DFT results

- gas-phase oxidative-addition pathway from Rh(CH2CHCH2)(CO)2 + Si2H6 to Rh(CH2CHCH2)(SiH3)2(CO)2: transition-state theory with Eckart tunneling on ωB97M-V//ωB97X-D3(BJ) (remark: this method missed its lab check on rates; may be far slower at low pressure) common logarithm of the limiting high-pressure reaction probability per collision at 100 °C -9.9, common logarithm of the limiting high-pressure reaction probability per collision at 200 °C -9.0, common logarithm of the limiting high-pressure reaction probability per collision at 300 °C -8.4, common logarithm of the limiting high-pressure reaction probability per collision at 400 °C -7.9